compound  symmetry  system  functional  remark  result
WC  P-6m2  free-standing 0.43 nm diameter [0001] nanowire, 4 atoms per repeat, as W2C2, in a competing spin state with moments of up to 0.9 μB that sum to 1.01 μB  PBEsol on rescaled r²SCAN geometries  not checked against measurements; partly reconstructed from the ideal cut; a lower magnetic state may have been missed; another spin state competes  ballistic conductance per cross-sectional area (300 K, current along the wire) 2.13 ×10¹⁵ S/m²
o-HfO$_{2}$  Pca2$_{1}$  F-for-O substitution complexed with a N-for-O substitution, charge +1, spin 1/2, on the O site with 3 Hf at a mean 2.10 Å and the O site with 3 Hf at a mean 2.10 Å, about C1 symmetry, nucleus: Hf with 5 O at 2.03 to 2.20 Å, 1 N at 2.16 Å and 1 F at 2.34 Å, 2.16 Å from the atom with the most spin  r²SCAN on HSE06 geometries  the electron may be partly the host's own; the isotropic part lacks core polarization  isotropic ¹⁷⁷Hf hyperfine coupling a -19.2 MHz; axial ¹⁷⁷Hf hyperfine coupling b (A∥ = a + 2b) -0.80 MHz
cadmium selenide CdSe  P6$_{3}$mc  wurtzite structure, in tension along [10-10], other stresses relaxed  RPBE  -  true tensile stress (at 13.8% tensile strain) 4.75 GPa; true tensile stress (at 14.4% tensile strain) 4.78 GPa; true tensile stress (at 15% tensile strain) 4.75 GPa; true tensile stress (at 15.6% tensile strain) 4.62 GPa; true tensile stress (at 16.2% tensile strain) 4.19 GPa; true tensile stress (at 17.5% tensile strain) 2.01 GPa
interstitial hydrogen close to the interface between Al$_{2}$SiO$_{5}$ and GaN(0001)  -  2.3 Å into the amorphous Al2SiO5 from interface 2, the N face, (000-1), of GaN against Al2SiO5, bonded to 2 O at charge +1, bonded to 1 Al at charge -1  HSE06  one site in one model  net spin moment (charge state +1) 0.00 μB; length of the H atom's shortest bond, to O (charge state +1) 1.061 Å; intrinsic atomic orbital (IAO) charge of the H atom (charge state +1) 0.38 e
wurtzite AlN  -  Sc-for-Al substitution complexed with a missing N atom, charge +2, spin 1/2, about Cs symmetry, nucleus: Al with 3 N at 1.82 to 1.84 Å, 3.25 Å from the atom with the most spin, mean of 2 alike  r²SCAN on HSE06 geometries  the isotropic part lacks core polarization  isotropic ²⁷Al hyperfine coupling a 59.4 MHz; axial ²⁷Al hyperfine coupling b (A∥ = a + 2b) 12.7 MHz
interstitial hydrogen near the interface between amorphous HfO$_{2}$ and monolayer WS$_{2}$  -  6.0 Å into the amorphous HfO2 from interface 1, bonded to 1 O at charge +1, bonded to 2 Hf at charge -1, Fermi level at the VBM of monolayer WS2, against H2 molecules  HISS  one site in one model; not checked against measurements  formation energy (charge 0) 2.60 eV; formation energy (charge -1) 3.63 eV
clean NiSi(010) (Pnma setting, b the shortest axis)  -  I atom (bonded to Ti, and to Ni of the surface; one of 2 alike) of intact adsorbed TiI4, coverage 0.89 per nm²  r²SCAN ΔSCF on r²SCAN+rVV10 geometries  not checked against measurements; the thin slab distorts; the surface is metastable, as it has a lower form; partly dissociated, with a bond stretched by over 18%; at best metastable, as a reacted form is lower  core-level I 3d5/2 binding-energy shift (relative to I bonded to Ti in gaseous titanium tetraiodide, after adding the adsorbate-free surface's work function) -2.35 eV; initial-state part of the I 3d5/2 shift (relative to I bonded to Ti in gaseous titanium tetraiodide, after adding the adsorbate-free surface's work function) -0.33 eV; final-state (screening) part of the I 3d5/2 shift (relative to I bonded to Ti in gaseous titanium tetraiodide, after adding the adsorbate-free surface's work function) -2.02 eV
amorphous 1:1:2 indium-gallium-zinc oxide  -  O atom (bonded to 2 In and 1 Zn; to 2 In and 2 Zn without the defect; 3.76 Å from the defect) at interstitial H (charge +1; as a hydroxyl; nearest metals Zn at 2.3 Å, Zn at 2.4 Å, Ga at 2.8 Å, Zn at 3.1 Å and Ga at 3.2 Å)  HSE06 on r²SCAN geometries  such values missed their lab check; a learned potential made the glass  quadrupole coupling C_Q of ¹⁷O -2.58 MHz
InAlP$_{2}$(P-4m2):S_P 6.25%, 1.4×10²¹ cm⁻³  -  ordered alloy, periodic array of neutral dopants, at the undoped r2SCAN lattice, no spin-orbit coupling  r²SCAN  not checked against measurements  shift of the valence band edge on doping (aligned at the host's cores) -0.108 eV; spectral weight kept by the valence band edge 95 %; share of the valence band edge on S 1.9 %; shift of the conduction band edge on doping (aligned at the host's cores) -0.078 eV; spectral weight kept by the conduction band edge 88 %; share of the conduction band edge on S 4.6 %
amorphous 3:1:1 indium-gallium-zinc oxide  -  In atom (bonded to 5 O; 3.82 Å from the defect) at an O vacancy (charge 0; the missing O was bonded to 2 In, 1 Ga and 1 Zn; nearest metals Ga at 1.4 Å, In at 2.0 Å, In at 2.2 Å, Zn at 2.6 Å and Ga at 3.2 Å)  r²SCAN  such values missed their lab check, which had only other elements; a learned potential made the glass; it may ionize in a larger cell; the sign means little, as η is near 1  quadrupole coupling C_Q of ¹¹⁵In 296 MHz; field-gradient asymmetry η 0.92
Ba-alloyed RP Sr$_{5}$Ti$_{4}$O$_{13}$ (1 Sr → Ba per 2 f.u.)  -  stress-free, space group Amm2, the ideal Ruddlesden-Popper cell's axes a ≤ b  PBEsol on r²SCAN+rVV10 geometries  this method missed its lab check; its symmetry isn't settled  optical permittivity along a 5.92; optical permittivity along b 5.92; optical permittivity along c 5.69
a single Ag adatom on W(110) under 3% of biaxial compression  -  -  r²SCAN+rVV10  -  distance to the nearest W atom (at the easiest hop's saddle) 2.70 Å; height above the clean surface's outermost atom (at the easiest hop's saddle) 2.34 Å; Bader charge (at the easiest hop's saddle) -0.11 e; magnitude of its Hirshfeld spin moment (at the easiest hop's saddle) 0.00 μB